DFT results

Q: What does r²SCAN+rVV10 give for isolated Rh(ads) at step B (triangular microfacet) of Al(111) (remark: this method missed its lab check on metal adatoms; the adatom is metastable, as it's lower once it enters or rearranges the surface)?
A: The adsorption energy of the adatom attached to the step from the lower terrace, free-atom reference (negative = bound) is -6.779 eV.